Computed values

| formula | symmetry | system | functional | upper cut-off frequency enclosing 50% of the integrated spectral thermal conductivity κ(ω) [cm-1] | upper cut-off frequency enclosing 90% of the integrated spectral thermal conductivity κ(ω) [cm-1] |
|---|---|---|---|---|---|
| Cs2LiMnO4 | Cmc21 | at 300 K | r2SCAN+U | 33 | 152 |
| orthorhombic LaSeCl | Pnma, no. 62 | 600 K | r2SCAN+rVV10 | 54 | 120 |
| Ba3Mo2O9 | R-3c | at 300 K | r²SCAN | 41 | 193 |
| PdGaCrO6 | P42nm | at 600 K | r²SCAN | 87 | 218 |
| BiFeSbO6 | P312 | at 600 K | r2SCAN+U | 59 | 224 |
| rhombohedral LaAl(BO3)2 | R-3, no. 148 | 600 K | r²SCAN | 73 | 379 |
| monoclinic SrMnN2 | P21/c, no. 14 | 600 K | r²SCAN | 56 | 224 |
| orthorhombic Sr2Ge | Pnma | at 300 K | r²SCAN | 39 | 114 |
| trigonal BaPtRuO6 | P312, no. 149 | 600 K | r²SCAN | 61 | 174 |
| monoclinic Sc2O2(SeO3) | P21/c, no. 14 | 600 K | r²SCAN | 58 | 298 |
| La4N2S3 | C2/c | at 300 K | r²SCAN | 39 | 197 |
| Ba3CaMo2O9 | C2 | at 300 K | r2SCAN+U | 58 | 254 |
| tetragonal CuIn4AlSe8 | P-42m, no. 111 | 600 K | r2SCAN+rVV10 | 28 | 61 |
| monoclinic Mo(PO4)F | C2/m, no. 12 | 600 K | r2SCAN+U | 77 | 298 |
| orthorhombic Ca2InAlSe5 | Cmc21, no. 36 | 300 K | r2SCAN+rVV10 | 47 | 156 |
| La2MgTiO6 | P21/c | at 300 K | r²SCAN | 55 | 236 |